* trigonal Cu2UAs2 in No. 164: OFR2 electronic density of states near the Fermi level (within about 0.4 eV) 0.595 states/eV per atom, DOS spin polarization near EF 85.70 %, maximum local spin moment 2.010 μ_B
* tetragonal titanium trialuminide in No. 139, Al-site Fe (site 2 of 5), 4.17% Fe: hybrid DFT (HSE06) electronic density of states near the Fermi level (within about 0.4 eV) 0.289 states/eV per atom, DOS spin polarization near EF 16.57 %, total magnetic moment per cell 1.611 μ_B, maximum local spin moment 3.274 μ_B
* cubic perovskite strontium metasilicate, Si-site Ir, 25% Ir: hybrid DFT (HSE06) total magnetic moment per cell 1 μ_B
* Ta3NbO10 in P1, neutral Ta vacancy (site 1 of 3), 28-atom cell, from the pure elements: DFT (PBEsol) E_f 13.32 eV
* V5GaGe2 in I4/mcm: hybrid DFT (HSE06) (remark: doubtful: it includes the strain energy of another functional's geometry) ΔEf -0.42 eV atom⁻¹
* rhombohedral InZrSeS (11-20) surface in No. 160, 3.6 Å film: DFT (LDA) electronic density of states near the Fermi level (within about 0.2 eV) 0.522 states/eV per atom
* hexagonal potassium chromite (11-20) surface in No. 194, 4.6 Å film: DFT (r2SCAN) (remark: not the ground state) magnetization M 0.75 μB per atom
* In4GaAlSb6 in C2: r2SCAN+SOC electronic density of states near the Fermi level (within about 0.4 eV) 0.378 states/eV per atom
* orthorhombic Ga6As5Sb in No. 25, As-site Si (site 2 of 3), 1 in 20: PBEsol+D3(BJ) (remark: doubtful: it includes the strain energy of another functional's geometry) energy of substitution 0.93 eV
* Ga5InTe3Se3, neutral Se vacancy defect (site 1 of 3) in a sheet, 36-atom cell, from the pure elements: DFT (PBEsol) E_f 2.52 eV
* Ti6TaAlC4 in P-6m2, neutral Ti-on-Ta antisite, 48-atom cell: DFT (r2SCAN) average outward displacement of the defect's nearest neighbors -0.002 Å, maximum displacement of a host atom from its unrelaxed position 0.074 Å
* tetragonal CuPd5Se8 in No. 119: AM05 electronic density of states near the Fermi level (within about 0.4 eV) 0.508 states/eV per atom
* monoclinic Sn3VS3Se5 in No. 6, two-dimensional crystal, 2 layers: rVV10 electron work function 5.70 eV
* rock-salt titanium monocarbide, Ti-site Cr, 6.25% Cr: DFT (PBEsol) length of lattice vector a 4.275 Å, average nearest-neighbor distance at the 6-coordinate dopant site 2.096 Å, atomic volume change ΔΩ/Ω0 -1.263 %
* Sc2AuAl3 in P63/mmc, (10-10) surface, 9.3 Å film: r2SCAN+SOC (remark: doubtful: it includes the strain energy of another functional's geometry) surface energy per unit area 1.39 J/m^2
* hexagonal scandium polonide (11-20) surface in No. 194, 6.0 Å film: DFT (PBEsol) electronic density of states near the Fermi level (within about 0.2 eV) 0.831 states/eV per atom
* AlHf, film with its surfaces parallel to the (110) planes, about 12 Å thick, with Ta for the outermost Hf: DFT (LDA) electronic density of states near the Fermi level (within about 0.2 eV) 0.708 states/eV per atom
* rhombohedral GaMg3 (0001) surface in No. 166, 9.9 Å film: DFT (r2SCAN) (remark: doubtful: the k-mesh, or the interpolation on it, may be too coarse) electronic density of states near the Fermi level (within about 0.2 eV) 0.453 states/eV per atom
* Sc2PdAu in P4/mmm, (110) surface, 9.4 Å film: DFT (PBEsol) surface energy per unit area 1.31 J/m^2
* tetragonal CuIrMg4 in No. 97, Mg-site Cd, 1 in 32: MACE-MPA-0 (machine-learned potential) energy of substitution 0.27 eV
* La3PtTe2 in I4/mmm, (100) surface, 6.7 Å film: rev-vdW-DF2 electronic density of states near the Fermi level (within about 0.2 eV) 0.805 states/eV per atom
* monoclinic SnRh6Mg5 in No. 12, neutral interstitial C, 36-atom cell, from the pure elements: PET-MAD-S 1.6 (machine-learned potential) E_f 2.04 eV
* tetragonal NiTa8 in No. 139: HSEsol calculated bandgap energy 0.00 eV
* trigonal ordered HfS0.75Se1.25 in No. 156, Se-site Sb (site 4 of 5), 1 in 20: DFT (LDA) (remark: doubtful: the moment doesn't fit the electron count, so bands are partly filled on this k-mesh) total magnetic moment per cell 0.560 μ_B, maximum local spin moment 0.251 μ_B
* Mg2Zn2S3Se in Pm, neutral Se-on-S antisite (site 1 of 3), 32-atom cell, from the pure elements: PET-OMat-S+D3(BJ) (machine-learned potential) E_f 0.43 eV
* orthorhombic ZnBeTe2 in No. 26: DFT (r2SCAN) conduction-band effective mass 0.32 m₀
* YRuAl11 in C2/m, Sr substituting for Y, 1 in 4: DFT (PBEsol) energy of substitution 0.53 eV
* monoclinic Hf4S5SeTe2 in No. 6, two-dimensional crystal, 1 layer: SCAN+rVV10 (remark: doubtful) IP 5.13 eV
* ReWSe2S2, two-dimensional crystal: DFT (r2SCAN) ΔEf -0.48 eV atom⁻¹
* monoclinic Sc4PSe2S in No. 10: TASK electronic density of states near the Fermi level (within about 0.4 eV) 0.429 states/eV per atom
* orthorhombic Bi2OS2 in No. 36, Bi-site Sn (3-fold site), 1 in 12: hybrid DFT (HSE06) (remark: doubtful: it includes the strain energy of another functional's geometry) energy of substitution 0.51 eV
* orthorhombic InCa3N3 in No. 63, neutral native N interstitial, 28-atom cell: WC calculated electronic gap between occupied and empty levels 0.117 eV